Simulation summary

Task: estimate the rVV10 result for HgP2 (space group P63/mmc) (at 8 GPa) (remark: without LO-TO splitting).
Answer: highest phonon wavenumber at q = 0 (without LO–TO splitting) 499 cm-1